Simulation summary

Within PBE, a neutral silicon antisite on the iridium site (Si(Ir)) in Ir1 Si1 Ti1 in Pnma (24-atom host supercell) (remark: doubtful: the average over energy may be far from the value at the Fermi level itself, and can even change the other way) is found to have a density of states within about 0.4 eV of the Fermi energy of 0.583 states/eV per atom.

A neutral N interstitial in SrAuSi3 in I4mm (under +0.75% of biaxial strain in the (001) plane (on the ordered crystal's own axes), 25-atom cell, from the pure elements) was studied in PET-OMat-S (machine-learned potential), where its E_form equals -0.13 eV.

Within PET-OMat-S (machine-learned potential), a neutral Ni vacancy in IrCoNiAl3 in P4mm (24-atom cell, from the pure elements) is found to have an E_form of 1.25 eV.

Within rev-vdW-DF2, a 2D form of Se4 Sn1 Ti1 in C2/m (2 monolayers) is found to have a density of states within about 0.2 eV of the Fermi energy of 0.264 states/eV per atom.

Within PET-MAD-S 1.6 (machine-learned potential), the (100) surface of ZnCl2 in Pna21 (9.6 Å film) is found to have a γ_surf of 0.33 J m-2.

Within LDA (VWN), hcp strontium is found to have a density of states within about 0.2 eV of the Fermi energy of 1.543 states/eV per atom and a ⟨vF⟩ of 2.415 10⁵ m/s.

Within r²SCAN, Ti substituting for Sb in Sb2O5 in C2/c (1 in 8) is found to have a lattice parameter along the a axis of 12.70 Å, a unit cell dimension b of 4.791 Å, a lattice parameter c of 5.449 Å, an average distance from the dopant site to its 6 nearest neighbors of 1.997 Å and a volume change per atom of -0.226 %.

Mo1 W1 in Imma was studied in r²SCAN, where its density of states within about 0.4 eV of the Fermi energy equals 0.509 states/eV per atom.

A neutral silicon monovacancy (V(Si)) (next to 4 Ni) in Co1 Ni3 Si8 in Cmmm (24-atom supercell, elemental reference states) was studied in PBEsol, where its E_form equals 1.57 eV.

Within LDA, a (112̄0)-oriented Ge1 Sn1 surface in P6₃/mmc (9.7-Å-thick slab) is found to have a γ_surf of 0.73 J m-2.

Within PBE+D3(BJ), S1 Se1 Sn1 in Imma is found to have a calculated smallest direct gap of 0.536 eV.

Within PBE, a neutral magnesium monovacancy (V(Mg)) (site 2 of 3) in Ca1 Hf1 Mg4 in P6̄m2 (36-atom host supercell) is found to have an average outward displacement of the defect's nearest neighbors of -0.104 Å and a largest displacement of a host atom of 0.209 Å.

a (101̄0)-oriented PdCoO₂ delafossite surface (4.1-Å-thick slab) was studied in PBE, where its average nearest-neighbor distance ⟨dNN⟩ equals 1.867 Å, its distance between the top and bottom atomic planes of the slab equals 3.644 Å and its closest atom–atom distance equals 1.798 Å.

Within HSE06, a mercury substitutional on indium (Hg(In)) in Cu2 Ga1 In1 O4 in P3̄m1 (1 of 4 replaced) is found to have a calculated largest Eg near the Fermi energy of 1.179 eV, a calculated gap between the highest occupied and lowest unoccupied levels of 0.000 eV, a net magnetic moment of the simulation cell (spin only) of 0.998 μ_B and a largest local magnetic moment (spin contribution) of 0.121 μ_B.

Within PET-OMat-S (machine-learned potential), KP2 in Fd-3m is found to have a mean atomic volume of 20.2 Å³/atom.

CoAu in P4/mmm was studied in PBE, where its magnetization M equals 0.90 Bohr magnetons per atom.

The (11-20) surface of TaCu in R-3m (6.9 Å film) was studied in MACE-MPA-0 (machine-learned potential), where its γ_surf equals 1.86 J m-2.

Within PBEsol, a lithium substitutional on copper (Li(Cu)) in Au3 Cu1 in Pm3̄m (1 of 8 replaced) is found to have a substitutional energy of -1.32 eV.

Within PET-OMAD-S (machine-learned potential), a (100)-oriented Nb1 Se8 Ta1 surface in P422 (12.0-Å-thick slab) is found to have a γ_surf of 0.09 J m-2.

A neutral magnesium monovacancy (V(Mg)) in Ge2 Mg1 O6 Zn1 in Pmc2₁ (40-atom host supercell) was studied in PBE, where its calculated largest Eg near the Fermi energy equals 1.990 eV and its calculated gap between the highest occupied and lowest unoccupied levels equals 0.000 eV.

A neutral phosphorus antisite on the magnesium site (P(Mg)) in Mg2 Ni3 P1 in R3̄m (24-atom host supercell) was studied in PBE, where its density of states within about 0.4 eV of the Fermi energy equals 0.508 states/eV per atom.

W2Cr5 in C2/m was studied in SevenNet-0 (machine-learned potential), where its mean atomic volume equals 13.1 Å³/atom.

Within PBEsol, a neutral aluminum monovacancy (V(Al)) (next to 1 As and 3 P) in Al2 As1 In2 P3 in Pm (32-atom host supercell) is found to have an average outward displacement of the defect's nearest neighbors of -0.565 Å and a largest displacement of a host atom of 2.163 Å.

Ti2GeO6 in C2 was studied in PBE, where its formation energy per atom equals -2.49 eV per atom.